DFT (r2SCAN) run on ErPt2Si2 (I4/mmm) finished: absorptive part of the interband relative permittivity at 0.5 eV = 39, absorptive part of the interband relative permittivity at 0.75 eV = 40, absorptive part of the interband relative permittivity at 1 eV = 29, absorptive part of the interband relative permittivity at 1.25 eV = 22, absorptive part of the interband relative permittivity at 1.5 eV = 19, absorptive part of the interband relative permittivity at 2 eV = 12
DFT (r2SCAN) run on ZrNbPd14 (P4/mmm) finished: absorptive part of the interband relative permittivity at 3 eV = 18, absorptive part of the interband relative permittivity at 5 eV = 6.2
DFT (r2SCAN) run on LaPtGa (Pnma) finished: absorptive part of the interband relative permittivity at 3 eV = 11, absorptive part of the interband relative permittivity at 5 eV = 9.5
DFT (r2SCAN) run on Ir2 Ni1 Zn5 (I4/mmm) finished: absorptive part of the interband relative permittivity at 0.5 eV = 113, absorptive part of the interband relative permittivity at 0.75 eV = 72, absorptive part of the interband relative permittivity at 1 eV = 38, absorptive part of the interband relative permittivity at 1.25 eV = 29, absorptive part of the interband relative permittivity at 1.5 eV = 23, absorptive part of the interband relative permittivity at 2 eV = 18
DFT (r2SCAN) run on C1 Ir1 Ru2 Sc1 (P4/mmm) finished: absorptive part of the interband relative permittivity at 3 eV = 27, absorptive part of the interband relative permittivity at 5 eV = 11
DFT (r2SCAN) run on Nb12PtAu3 (Pmmm) finished: absorptive part of the interband relative permittivity at 3 eV = 17, absorptive part of the interband relative permittivity at 5 eV = 9.4
DFT (r2SCAN) run on Au3 In4 Pd4 (Immm) finished: absorptive part of the interband relative permittivity at 0.5 eV = 87, absorptive part of the interband relative permittivity at 0.75 eV = 61, absorptive part of the interband relative permittivity at 1 eV = 46, absorptive part of the interband relative permittivity at 1.25 eV = 29, absorptive part of the interband relative permittivity at 1.5 eV = 21, absorptive part of the interband relative permittivity at 2 eV = 14
DFT (r2SCAN) run on Al1 C3 Zr4 (P6₃/mmc) finished: absorptive part of the interband relative permittivity at 0.5 eV = 37, absorptive part of the interband relative permittivity at 0.75 eV = 27, absorptive part of the interband relative permittivity at 1 eV = 23, absorptive part of the interband relative permittivity at 1.25 eV = 21, absorptive part of the interband relative permittivity at 1.5 eV = 19, absorptive part of the interband relative permittivity at 2 eV = 19
DFT (r2SCAN) run on B6 Dy2 Ru1 (Pbam) finished: absorptive part of the interband relative permittivity at 0.5 eV = 13, absorptive part of the interband relative permittivity at 0.75 eV = 8.1, absorptive part of the interband relative permittivity at 1 eV = 12, absorptive part of the interband relative permittivity at 1.25 eV = 14, absorptive part of the interband relative permittivity at 1.5 eV = 16, absorptive part of the interband relative permittivity at 2 eV = 17
DFT (r2SCAN) run on Co1 Ga12 Zr4 (Im-3m) finished: absorptive part of the interband relative permittivity at 3 eV = 17, absorptive part of the interband relative permittivity at 5 eV = 12
DFT (r2SCAN) run on Rh4 Ti3 Zn1 (P4/mmm) finished: absorptive part of the interband relative permittivity at 3 eV = 27, absorptive part of the interband relative permittivity at 5 eV = 11
DFT (r2SCAN) run on AgZn3 (Cmcm) finished: absorptive part of the interband relative permittivity at 0.5 eV = 40, absorptive part of the interband relative permittivity at 0.75 eV = 20, absorptive part of the interband relative permittivity at 1 eV = 21, absorptive part of the interband relative permittivity at 1.25 eV = 14, absorptive part of the interband relative permittivity at 1.5 eV = 13, absorptive part of the interband relative permittivity at 2 eV = 31
DFT (r2SCAN) run on Ga1 Mg1 Ni1 Ru1 (Pmmm) finished: absorptive part of the interband relative permittivity at 3 eV = 9.1, absorptive part of the interband relative permittivity at 5 eV = 10
DFT (r2SCAN) run on Pd6 Si4 Zr1 (P-6m2) finished: absorptive part of the interband relative permittivity at 0.5 eV = 38, absorptive part of the interband relative permittivity at 0.75 eV = 45, absorptive part of the interband relative permittivity at 1 eV = 28, absorptive part of the interband relative permittivity at 1.25 eV = 24, absorptive part of the interband relative permittivity at 1.5 eV = 23, absorptive part of the interband relative permittivity at 2 eV = 17
DFT (r2SCAN) run on SmCoGe2 (Cmcm) finished: absorptive part of the interband relative permittivity at 0.5 eV = 40, absorptive part of the interband relative permittivity at 0.75 eV = 28, absorptive part of the interband relative permittivity at 1 eV = 21, absorptive part of the interband relative permittivity at 1.25 eV = 17, absorptive part of the interband relative permittivity at 1.5 eV = 15, absorptive part of the interband relative permittivity at 2 eV = 11
DFT (r2SCAN) run on Ir2 Mg1 Ta2 (P4/mbm) finished: absorptive part of the interband relative permittivity at 0.5 eV = 48, absorptive part of the interband relative permittivity at 0.75 eV = 39, absorptive part of the interband relative permittivity at 1 eV = 29, absorptive part of the interband relative permittivity at 1.25 eV = 27, absorptive part of the interband relative permittivity at 1.5 eV = 26, absorptive part of the interband relative permittivity at 2 eV = 24
DFT (r2SCAN) run on Pt2 Rh1 Sc8 (C2/m) finished: absorptive part of the interband relative permittivity at 0.5 eV = 43, absorptive part of the interband relative permittivity at 0.75 eV = 36, absorptive part of the interband relative permittivity at 1 eV = 30, absorptive part of the interband relative permittivity at 1.25 eV = 23, absorptive part of the interband relative permittivity at 1.5 eV = 22, absorptive part of the interband relative permittivity at 2 eV = 16
r²SCAN+rVV10 run on Cd1 F6 I2 Pa1 (Cmmm) finished: absorptive part of the interband relative permittivity at 3 eV = 0.14, absorptive part of the interband relative permittivity at 5 eV = 1.2
r²SCAN+rVV10 run on Cu2 Hg1 S2 Sn1 Te2 (C2) finished: absorptive part of the interband relative permittivity at 3 eV = 7.1, absorptive part of the interband relative permittivity at 5 eV = 8.8
DFT (r2SCAN) run on Ga4 Pt1 Sc1 (Cmcm) finished: absorptive part of the interband relative permittivity at 0.5 eV = 58, absorptive part of the interband relative permittivity at 0.75 eV = 48, absorptive part of the interband relative permittivity at 1 eV = 40, absorptive part of the interband relative permittivity at 1.25 eV = 33, absorptive part of the interband relative permittivity at 1.5 eV = 32, absorptive part of the interband relative permittivity at 2 eV = 29
DFT (r2SCAN) run on V2 W7 (P-3m1) finished: absorptive part of the interband relative permittivity at 3 eV = 20, absorptive part of the interband relative permittivity at 5 eV = 25
DFT (r2SCAN) run on Ir6 Ru1 V1 (P4/mmm) finished: absorptive part of the interband relative permittivity at 3 eV = 26, absorptive part of the interband relative permittivity at 5 eV = 8.7
DFT (r2SCAN) run on Hf1 Pd2 Zn1 (I4/mmm) finished: absorptive part of the interband relative permittivity at 3 eV = 16, absorptive part of the interband relative permittivity at 5 eV = 11
DFT (r2SCAN) run on Au1 Mg2 Ni1 (P4/mmm) finished: absorptive part of the interband relative permittivity at 3 eV = 9.2, absorptive part of the interband relative permittivity at 5 eV = 3.2